First-principles data

1. corundum (Al<sub>2</sub>O<sub>3</sub>), Mg<sub>Al</sub>-N<sub>O</sub>, in its lowest form at each charge: HSE06 (remark: not checked against measurements) (-/0) defect level above the top of the valence band 1.92 eV, pressure coefficient of the (0/-1) charge transition level with respect to the valence band edge -2 meV/GPa, shift per unit pressure of the (0/-1) trap depth measured from the conduction band edge, E<sub>C</sub> − E<sub>T</sub> 53 meV/GPa
2. 4H-SiC (P63mc), Al on Si's site next to F on C's site, 4H polytype, charge +2, on the C site with 4 Si at 1.89 Å and the Si site with 4 C at 1.89 to 1.90 Å, atom: C with 3 Si at 1.85 to 1.88 Å and 1 Al at 1.93 Å, 1.9 Å from the defect: PBEsol ΔSCF on r²SCAN geometries (remark: such values missed their lab check) ΔE<sub>B</sub>(C 1s) relative to the same site in the perfect lattice 0.24 eV, C 1s XPS chemical shift vs. the mean of all carbon sites in the defect-free crystal 0.26 eV
3. Ru(CO)<sub>4</sub> adsorbed on Ru(0001) with an O precoverage of 5.0 nm⁻², 1.59 nm² cell: optB88-vdW//rev-vdW-DF2 (remark: the same calculation in rev-vdW-DF2 missed its lab check on clean surfaces; a ligand is bound by another atom than usual) adsorption energy (negative values indicate binding) -3.29 eV
4. InP, Be<sub>In</sub>-Si<sub>In</sub>, charge 0, Cs symmetry, local vibrational mode: the 10th highest of 12 found about its light atoms, in a phonon gap: r²SCAN (remark: its lab check passed, but had no case like this; further local modes may be missing; the cell may be too small) harmonic wavenumber ν̃ 241 cm-1
5. adsorbate-free Mo(110), band of the symmetric C-H stretch of CH3 bonded to Si (one mode per cell) at the reacting site after the step SiMe3(NMe2) → SiMe3* + NMe2*, 1.1 nm² cell: GGA-PBEsol (remark: the product may have lower forms) average bond length for the stretching mode 1.105 Å
6. single Ti atom adsorbed on Ir(110): transition-state theory on RPBE with PBEsol's prefactor (remark: the same calculation in r2SCAN+rVV10 missed its lab check on barriers) single-path hopping rate in the second most favourable direction at 25 °C 6.9e-10 s⁻¹, single-path hopping rate in the second most favourable direction at 100 °C 1.4e-05 s⁻¹, single-path hopping rate in the second most favourable direction at 250 °C 1.2 s⁻¹, single-path hopping rate in the second most favourable direction at 400 °C 640 s⁻¹
7. Si-N bond-breaking reaction in wet etching of silicon nitride by aqueous F⁻ (cluster model Si(OH)<sub>3</sub>-NHSiH<sub>3</sub>), 4 further explicit waters, etchant at 1 mol/L, associative path: ωB97M-V/SMD//B3LYP-D4 (remark: this method missed its lab check) reactant-complex free energy at 25 °C, referenced to the free reactants 12.2 kJ/mol, G(TS1) − G(separated reactants) for Si–F formation at 25 °C 36.1 kJ/mol, ΔG of the first intermediate (adduct) vs. separated reactants at 25 °C 24.4 kJ/mol, Gibbs free energy change from the isolated reactants to the second transition state (hydrogen transfer) at 25 °C 58.8 kJ/mol, ΔG of the second intermediate vs. separated reactants (adduct, 25 °C) 48.2 kJ/mol, G<sub>rel</sub> of the 3rd intermediate (adduct, T = 25 °C, zero at isolated reactants) 32.6 kJ/mol
8. a-In–Ga–Zn–O with cation ratio In:Ga:Zn = 3:1:1, O atom (of a hydroxyl; neighbours In at 2.27 Å (which has 5 O), In at 2.28 Å (5 O), In at 2.29 Å (6 O); H at 0.967 Å; 0.97 Å from the defect) at interstitial H (charge +1; as a hydroxyl; nearest metals In at 2.5 Å, Ga at 2.6 Å, In at 2.7 Å, In at 2.7 Å and In at 2.7 Å): r²SCAN (remark: such values missed their lab check; a learned potential made the glass) nuclear quadrupole coupling constant C_Q of ¹⁷O -6.31 MHz, EFG asymmetry parameter η 0.46
9. (-111)-oriented monoclinic ZrO<sub>2</sub> after surface hydroxylation (4.5 × 10¹⁴ OH/cm² in bridging sites), O atom (bonded to H and C, and to Zr of the surface; donating an H bond to O) of intact adsorbed BuOH, coverage 0.75 per nm²: HSE06 ΔSCF on r²SCAN+rVV10 geometries (remark: not checked against measurements; a bond of the surface opens) core-level O 1s binding-energy shift (relative to O bonded to H and C in gaseous BuOH) -1.51 eV
10. clean (0001) surface of hexagonal La<sub>2</sub>O<sub>3</sub>, F atom (in F4S; bonded to S; F-S 1.58 Å) of reacted SF6 (split into F4S (on La) and 2 × F (on La)), coverage 0.83 per nm²: PBEsol ΔSCF on r²SCAN+rVV10 geometries (remark: not checked against measurements; other products may be lower; a little less sure, as it converged slowly) F 1s binding energy minus that of F bonded to S in gaseous SF<sub>6</sub> -2.17 eV
11. a-In–Ga–Zn–O with cation ratio In:Ga:Zn = 2:1:1, O atom (bonded to 2 In and 1 Ga; 3.18 Å from the defect) at an O vacancy with one H 3.7 Å away (charge -1; as H on metal; the missing O was bonded to 1 In, 1 Ga and 1 Zn; the metals nearest to the vacant site are In at 2.2 Å, In at 2.6 Å, Ga at 3.3 Å, Zn at 3.6 Å and Ga at 3.8 Å): HSE06 on r²SCAN geometries (remark: such values missed their lab check; a learned potential made the glass; it may ionize in a larger cell; metals trap two of the electrons, and in HSE06 such forms are almost never as stable as charge +1; includes a lasting rearrangement of the glass) nuclear quadrupole coupling constant C_Q of ¹⁷O 4.79 MHz
12. titanium interstitial in amorphous Ti<sub>38</sub>B<sub>25</sub>N<sub>37</sub>, relaxed from the largest voids, mean over sites: RPBE on r²SCAN geometries (remark: not checked against measurements; a learned potential made the glass; the glass settled further at some sites) solution energy with respect to elemental bulk Ti -1.41 eV
13. GaN, Si<sub>Ga</sub>-V<sub>Ga</sub>, net spin 2 μB at charge 0 and 1 μB at charge -1: r²SCAN + one-dimensional multiphonon theory with HSE06 coupling (remark: the spin is unsure; from an extrapolated curve; such values missed their lab check badly, and real capture can be far faster) direct non-radiative multiphonon capture cross-section for electrons at 300 K, defect initially in charge state 0 3.4e-24 cm²
14. RhO(chd)* to Rh(chd)* + O* conversion on the (100) surface of rhodium, chd: 1,3-cyclohexadiene: r²SCAN+rVV10//rev-vdW-DF2 (remark: the same calculation in rev-vdW-DF2 missed its lab check) activation barrier relative to the adsorbed reactant 0.21 eV
15. MgO, Cd<sub>Mg</sub> center, net spin 1 μB at charge +1 and 0 μB at charge 0: DD-r²SCAN (remark: such values missed their lab check) emission FWHM at 0 K for electron capture in charge state +1 0.67 eV
16. amorphous In-Ga-Zn oxide (In:Ga:Zn = 1:1:2), O atom (bonded to 1 Ga and 3 Zn; 3.04 Å from the defect) at interstitial H (charge +1; as a hydroxyl; nearest metals Ga at 2.5 Å, Zn at 2.6 Å, Ga at 2.7 Å, In at 2.7 Å and In at 2.8 Å): r²SCAN (remark: not checked against measurements; a learned potential made the glass; includes a lasting rearrangement of the glass; without the cell's charged background, about 0.2 eV higher per unit of positive charge; with the core hole its sign may differ) initial-state ΔBE(O 1s) vs. the O mean in the defect-free film 0.76 eV, O 1s BE shift (initial state only, same atom, defective minus pristine) 0.22 eV
17. adsorbed AlH<sub>2</sub>(Me-amd) on the mixed Al/Ni-terminated NiAl(110) surface, Me-amd: N,N'-dimethylacetamidinate: RPBE//rev-vdW-DF2 (remark: the same calculation in rev-vdW-DF2 missed its lab check on binding energies) G<sub>ads</sub> (harmonic), 10 Pa, 200 °C -0.01 eV, G<sub>ads</sub> (harmonic), 10 Pa, 300 °C 0.26 eV
18. α-cristobalite SiO2(101) with 4.9 single silanols per nm², band of the O-C stretch of CH3 bonded to O (the lower in wavenumber of 2 such; one mode per cell) at the reacting site after the step O-Hf(OMe)3* → O-HfH(OMe)2* + H2C=O (earlier: Hf(OMe)4 monomer binds at O-H and loses OMe as MeOH), 1.6 nm² cell: GGA-PBEsol (remark: another conformer than in r2SCAN+rVV10; the product may have lower forms) average bond length for the stretching mode 1.425 Å
19. monolayer of GaSe atop a polar In<sub>2</sub>Te<sub>3</sub> monolayer isostructural with α-In<sub>2</sub>Se<sub>3</sub>, 2×2 on √3×√3 cells, rotated by 30°, the polar layer strained to fit, the polar layer's dipole away from GaSe, which lies on its sixfold side: HSE06 on r²SCAN+rVV10 geometries (remark: not checked against measurements) valence band maximum relative to the vacuum above (at 0.43 of the way from Γ to K in the supercell's folded zone) -5.929 eV, contribution of layer 1 from the bottom to the valence band maximum 100 %, contribution of layer 2 from the bottom to the valence band maximum 0.00 %, lowest conduction band energy (at Γ of the folded supercell zone) minus the top vacuum energy -4.600 eV, share of the CBM partial charge density in layer 1 from the bottom 96 %, share of the CBM partial charge density in layer 2 from the bottom 4 %
20. AlN (P63mc), O on N's site at the threading screw (c-type) dislocation, Burgers vector [0001], line along [0001], lowest core structure found, one defect per 10.0 Å of line: r²SCAN (remark: not checked against measurements) core-site defect level (+1/0) above bulk E<sub>v</sub> 2.76 eV, core-site defect level (0/-1) above bulk E<sub>v</sub> 2.88 eV, bulk defect level (+1/-1) above E<sub>v</sub> 4.61 eV
21. ZrHfO<sub>4</sub> (Pc), Al<sub>Hf</sub>-F<sub>O</sub>, polar orthorhombic phase, Hf and Zr in alternate (001) planes, charge +1, spin 1/2, on the O site with 2 Hf and 1 Zr at a mean 2.11 Å, about C1 symmetry, nucleus: Zr with 7 O at 2.02 to 2.43 Å, 2.43 Å from the atom with the most spin: HSE06 (remark: a lower, rearranged state exists; the isotropic part is numerically unsure by about 3 MHz; the isotropic part lacks core polarization) isotropic component of the ⁹¹Zr hyperfine tensor 7.68 MHz
22. bare cubic TaN(100), distorted, C atom (bonded to H and 2 C, and to Ta of the surface) of intact adsorbed Pt(MeCp)Me3, coverage 0.65 per nm²: r²SCAN on r²SCAN+rVV10 geometries (remark: the thin slab distorts; the surface is metastable, as it has a lower form; partly dissociated, with a bond stretched by over 18%) net Bader charge of the carbon atom in the ground state -0.23 e, final-state partial charge on C from Bader analysis, including the charge of the core hole -1.24 e, adsorbate's uptake of Bader electrons in response to core ionisation (overstates the charge transfer) 0.54
23. gas-phase protolysis Nb(N(CH<sub>3</sub>)<sub>2</sub>)5 + CH<sub>3</sub>OH → Nb(N(CH<sub>3</sub>)<sub>2</sub>)4(CH<sub>3</sub>O) + HN(CH<sub>3</sub>)<sub>2</sub>: transition-state theory with Eckart tunneling on ωB97M-V//ωB97X-D3(BJ) (remark: this method missed its lab check on rates; overstated, as the saddle lies below the reactants) log10 of the ratio of reaction rate to collision rate at 100 °C in the high-pressure limit -5.2, log10 of the ratio of reaction rate to collision rate at 200 °C in the high-pressure limit -5.4, log10 of the ratio of reaction rate to collision rate at 300 °C in the high-pressure limit -5.6, log10 of the ratio of reaction rate to collision rate at 400 °C in the high-pressure limit -5.6
24. Cl/Si(100)-(2×1) with Cl-Si-Si-Cl dimers, etch step Cl2(g) → Cl (held as an anion, near the surface but with no covalent bond to it) + Cl (on the site's own Si and its neighbour Ge), with the surface's Si-Ge parted (the first reaction of Cl2 near the Si-Ge back bond of (*Ge)2(*GeCl)SiCl; Ge in place of three of the site's Si neighbours), 1.18 nm² cell: HSE06-D3(BJ)//r²SCAN+rVV10 (remark: not checked against measurements) adsorption energy ΔE<sub>ads</sub> of the unreacted species (more negative = more strongly bound) -0.21 eV, energy of reaction (infinitely separated reactants to product) 0.09 eV